{"compound": "LuScTe (lutetium scandium telluride)", "space_group": "No. 129", "method": "HSE12", "density of states within about 0.2 eV of the Fermi energy [states/eV per atom]": 0.616}
{"compound": "YAgSi (yttrium silver silicide)", "space_group": "No. 186", "method": "r2SCAN", "density of states within about 0.2 eV of the Fermi energy [states/eV per atom]": 0.148, "Drude ħω_p (rms average over x, y and z) [eV]": 1.626, "in-plane Drude plasma frequency [eV]": 1.844, "Drude plasma energy ħω_p along the c axis [eV]": 1.064, "direction-averaged ρλ [10⁻¹⁶ Ω m²]": 89.88, "resistivity–mean free path product in the basal plane [10⁻¹⁶ Ω m²]": 71.95}